[r²SCAN+rVV10] L21 MnCo₂Al: electronic density of states near the Fermi level (within about 0.2 eV) = 0.554 states/eV per atom, mean magnitude of the group velocity on the Fermi surface = 1.893 10⁵ m/s, spin polarization P close to the Fermi level = 34.38 %, largest local magnetic moment (spin contribution) = 2.894 μ_B